compound & symmetry & system & theory & remark & E_vac − EF [eV] \\
\hline
MoTa₅ & C2/m & (100) slab, slab thickness = 9.8 Å & MVS & - & 3.7 \\
GaNi₂La₂ & Cmmm & (110) slab, slab thickness = 11.3 Å & rev-vdW-DF2 & - & 2.8 \\
PdZr₂H₂ & - & slab cut parallel to the (100) plane, around 8 angstroms thick, outermost hydrogen swapped out for fluorine & PBEsol & - & 3.7 \\
WAg & Cmme & (001) surface, 9.3 Å film & OFR2 & - & 4.6 \\
Zn₄Sc₅Mg & P4/mmm & (101) slab, slab thickness = 9.7 Å & PBEsol & - & 3.7 \\
ZrIn2 & - & (001) film, about 14 Å thick, with Sn for the outermost In & r²SCAN & - & 3.8 \\
ZrY₅N₆ & C2/m & (010) slab, slab thickness = 10.2 Å & HSE06 & - & 2.7 \\
CoTi₄Ge₃ & I4/mcm & (101) slab, slab thickness = 8.8 Å & r²SCAN & - & 4.1 \\
PtSTe & P2₁/m & (001) slab, slab thickness = 13.4 Å & HSE06 & - & 4.8 \\
Ni₅Co & P4/mmm & (110) slab, slab thickness = 5.2 Å & HSE06 & doubtful: the run may have ended in a false, metastable or unconverged electronic or spin state & 4.3 \\
Al₄Cu₃ & R3m & (11-20) slab, slab thickness = 5.5 Å & HSE06 & doubtful: the cells may differ in a second way, such as a distortion that only some of them made, so their differences needn't come from the stated change & 4.2 \\
In₂Hf₅ & - & slab cut parallel to the (100) plane, t_film ≈ 13 Å, surface ∥ parent {211}_cubic, outermost Hf → Sc & HSE06 & - & 3.3 \\